First-principles data

| crystal | symmetry | case | method | remark | result |
|---|---|---|---|---|---|
| a-Ta2O5 slab with 4.7 surface OH per nm² | - | reaction [C5H7O2]* + Ru(EtCp)2 → EtCp* + [C5H7O2]Ru(EtCp)* (Ru(EtCp)2 = bis(ethylcyclopentadienyl)ruthenium) at a full inhibitor layer of acetylacetone (enol) (bound by Hacac + OH* → C5H7O2* + H2O; 3.1 per nm²), lateral cell area: 1.27 nm² | HSE06-D3(BJ)//r2SCAN+rVV10 | not checked against measurements; a higher saddle may lie on the way; from a constrained structure, not a true saddle; one patch of a glass that a learned potential made; the constraint may raise the top; the slab has a lower form | transition-state energy relative to the separated reactants 3.68 eV |
| gas-phase dissociation ZnMe(StBu)⁻ → Zn(StBu)⁻ + CH3 | - | - | ωB97M-V//ωB97X-D3(BJ) | not checked against measurements | energy of dissociation at 0 K 1.46 eV |
| H/Si(110) (H-capped everywhere but the reacting site) | - | band of the bend of SiH bonded to three Si (mixed with the bend of H bonded to Ge and Si; 2 modes per cell) at the reacting site after the step GeH3* → GeH* + H2(g) (at two bonded surface atoms (Si-GeH3 and Si-H)), lateral cell size 1.3 nm² | DFT-PBEsol | not checked against measurements; the product may have lower forms; rough, from few k-points | in-plane IR intensity per cell (x + y) 540 km/mol |
| surface reaction CH3CH(CH3)N_ads → CH3C(CH3)N_ads + H_ads on single-crystal Cu(111) | - | - | optB88-vdW//rev-vdW-DF2 | the same calculation in rev-vdW-DF2 missed its lab check | intrinsic activation energy of the surface step, from the adsorbed reactant 1.03 eV |
| threefold-coordinated Si with a dangling bond and three Si neighbours near the interface of SiO2 with Si0.75Ge0.25(001) pseudomorphically strained to Si | - | 0.8 Å into the Si0.75Ge0.25 from interface 2, total charge +1, reaction: Si-H → bare Si + H in a nearby bond | DFT-HSE06 | one path at one site in one model; the products have a lower arrangement; this method missed its lab check | energy of the final state relative to the neutral passivated site alone and a hole at the valence edge of Si0.75Ge0.25 1.86 eV |
| In substituting for one Si atom at a depth of 3.1 Å in Si-terminated C54 TiSi2(111) | - | a < b < c setting | rev-vdW-DF2 | the clean surface is partly reconstructed | vertical position of In above the clean surface's outermost atoms -3.03 Å; In off-centering distance 0.09 Å; distance from the indium atom to its nearest silicon neighbor 2.66 Å; distance from the indium atom to its nearest titanium neighbor 2.70 Å; Bader charge of the indium atom -0.13 e; max. host atom displacement 0.22 Å |
| the aqueous cleavage of the Si-N bond of Si(OH)F2-NHSiH3 (a cluster model of silicon nitride) by HF with H3O⁺ | - | 3 further explicit waters, etchant at 1 mol/L, its parts already together, an alternative to the lowest path found, associative path | LC-ωPBE-D3(BJ)/SMD//B3LYP-D4 | this method missed its lab check; rough, as a constrained structure stands in for a saddle; ωB97M-V's Si-N barriers are far below those from measured etch rates | Gibbs free energy barrier at 25 °C (largest rise from the reactants or any preceding minimum) 56.0 kJ mol⁻¹ |
| O at the Σ5 (210)[001] symmetric tilt grain boundary in fcc Rh | - | 1.24 solute atoms per nm² | DFT-r2SCAN | this method missed its lab check | minimum segregation energy over all sites, relative to the most stable bulk Rh site (negative if bound) -1.50 eV |
| HCHO adsorbed on Ru(10-15) | - | - | RPBE//rev-vdW-DF2 | the same calculation in rev-vdW-DF2 missed its lab check on binding energies | harmonic free energy of adsorption at 10 Pa and 200 °C 0.04 eV; harmonic free energy of adsorption at 10 Pa and 300 °C 0.28 eV; harmonic free energy of adsorption at 10 Pa and 400 °C 0.53 eV |
| gaseous HfCl3(NiPr2) | - | name: trichloro(diisopropylamido)hafnium | binary-encounter-Bethe (BEB) theory on Hartree-Fock orbitals with an ωB97M-V threshold | not checked against measurements; Hartree-Fock's electronic state may differ from DFT's | total electron-impact ionization cross section at 10 eV 0.190 Å²; total electron-impact ionization cross section at 12 eV 0.496 Å²; total electron-impact ionization cross section at 15 eV 2.69 Å²; total electron-impact ionization cross section at 20 eV 9.47 Å²; total electron-impact ionization cross section at 30 eV 19.2 Å²; total electron-impact ionization cross section at 50 eV 27.5 Å² |
| the aqueous cleavage of the Ge-Si bond of Ge(OSiH3)(SiH3)2-SiH3 (a cluster model of SiGe under its native oxide) by OH⁻ | - | 3 further explicit waters, etchant at 1 mol/L, associative path | ωB97M-V/C-PCM//B3LYP-D4 | this method missed its lab check; in ωB97M-V/SMD it lies below a neighboring minimum, so is no barrier from that side | activation free energy ΔG‡ from the isolated reactants to TS1 at 25 °C (H transfer with formation of the Ge-O bond) 27.3 kJ mol⁻¹ |
| ZnTe (zinc telluride) | F-43m, #216 | interstitial carbon atom (C_i) | DFT-HSE06 | a lower state may be missing; this method missed its lab check on levels | no-phonon line energy for hole trapping by the defect in charge state -1 1.21 eV; Franck–Condon relaxation energy on hole trapping by the -1 charge state 0.41 eV; ⟨ħω⟩ (h⁺ capture, initial q = -1) 34 meV; classical barrier for nonradiative hole capture in charge state -1 0.39 eV; peak emission energy E_em for hole capture at charge -1 (if radiative) 0.80 eV; emission linewidth at room temperature for hole capture by the -1 charge state 0.37 eV |
| P21/c monoclinic phase of Hf0.5Zr0.5O2 with Ce dopants occupying 3.12% of cation sites | - | fully relaxed, single Zr16Hf15CeO64 SQS | r2SCAN+rVV10 | - | direction-averaged clamped-strain static permittivity 19.0; smallest principal value of ε_r^S (static) 15.7; intermediate principal low-frequency dielectric constant at constant strain, ionic plus electronic 19.8; largest principal static dielectric constant at fixed strain 21.6 |
| F-43m 3C-SiC with Sb impurities filling 3.7% of the C sites (N_Sb = 1.8×10²¹ cm⁻³) | - | periodically doped with neutral impurities, r2SCAN cell parameters from before doping | DFT-r2SCAN | not checked against measurements | change in the Fermi level's height above the CBM on including SOC (rigid bands of the undoped host filled with as many electrons) 0.000 eV |
| the gas-phase dissociation SiHBr⁻ → SiBr⁻ + H | - | - | ωB97M-V//ωB97X-D3(BJ) | not checked against measurements | energy of dissociation at 0 K 3.07 eV |
| Cu2O(100) with 5.6 bridging OH/nm² (model of native copper oxide) | - | reaction RuO4 → RuO3* + O*, 10 Pa gas pressure, 1.43 nm² cell | transition-state theory on optB88-vdW//r2SCAN+rVV10 | r2SCAN+rVV10 missed its lab check on sticking probabilities; a lower path may exist; a spin crossing wasn't calculated; a structure isn't fully relaxed; an electron probably moves on adsorption; its electronic state is in doubt; the product can fall back, so it assumes a further step that takes 1 s; with estimated vibrations | lg(r_net / s⁻¹) per site, competing pathways excluded, T = 150 °C -13.0; lg(r_net / s⁻¹) per site, competing pathways excluded, T = 250 °C -10.7; lg(r_net / s⁻¹) per site, competing pathways excluded, T = 350 °C -9.2; lg(r_net / s⁻¹) per site, competing pathways excluded, T = 450 °C -8.8 |